DFT results

According to r2SCAN+rVV10, a free-standing (010) slab of polar orthorhombic (Pca21) HfO$_2$ with 5 cation layers (polar axis along c, clean surfaces) (remark: not checked against measurements; it may have no barrier to the lower form; only metastable; the k-mesh can miss a band edge) has a depth of the valence band maximum below the higher of the two surface vacuum levels of 7.44 eV, an ionisation potential referenced to the lower of the two faces' vacuum levels of 7.37 eV, a χ (face with higher E$_{vac}$) of 3.39 eV, a depth of the conduction band minimum below the lower of the two surface vacuum levels of 3.32 eV and a calculated band-gap energy (counting any surface states) of 4.05 eV.

According to r2SCAN+rVV10, a free-standing ZrO$_2$ slab (parent phase: monoclinic P21/c, orientation: ($\bar{1}$11), cation layers: 5) (+1.5% equibiaxial strain, adsorbate-free) (remark: the same calculation in HSE06 missed its lab check; the k-mesh can miss a band edge) has an average bulk-referenced IP of the two surfaces of 7.05 eV.